Calculated properties

| crystal | symmetry | case | theory | result |
|---|---|---|---|---|
| Cs4O4Sn | C2/c, #15 | - | MACE-MPA-0 (machine-learned potential) | frequency of the lowest Γ-point optical mode (negative values denote imaginary frequencies) 20.77 cm⁻¹ |
| Hf3S4Se2 | P-3m1, #164 | biaxially strained by +1% in the (0001) plane | PBE+D3(BJ) | frequency of the lowest Γ-point optical mode (negative values denote imaginary frequencies) 19.85 cm⁻¹ |
| LiMn4NaS8 | F-43m, #216 | - | MACE-MPA-0 (machine-learned potential) | frequency of the lowest Γ-point optical mode (negative values denote imaginary frequencies) 107.3 cm⁻¹ |
| Mg3S4Zn | Pm-3m, #221 | - | PBE | frequency of the lowest Γ-point optical mode (negative values denote imaginary frequencies) 62.17 cm⁻¹ |
| Al2InN4Sc | I-4, #82 | uniaxially strained by -2.4% along [001] | PBEsol | frequency of the lowest Γ-point optical mode (negative values denote imaginary frequencies) 189.8 cm⁻¹; mean electronic dielectric constant ε∞ 6.028; direction-averaged n(0) 2.455; signed birefringence (nε − nω) -0.051 |
| HgSe2Zn | P63mc, #186 | - | SevenNet-l3i5+D3(BJ) (machine-learned potential) | frequency of the lowest Γ-point optical mode (negative values denote imaginary frequencies) 21.20 cm⁻¹ |
| CdMgNa2 | P63/mmc, #194 | uniaxially strained by +4.5% along [1-100] | LDA | frequency of the lowest Γ-point optical mode (negative values denote imaginary frequencies) 38.47 cm⁻¹ |
| MgZnSnSe4 | I-4 | - | PET-MAD-S 1.6 (machine-learned potential) | frequency of the lowest Γ-point optical mode (negative values denote imaginary frequencies) 74.34 cm⁻¹ |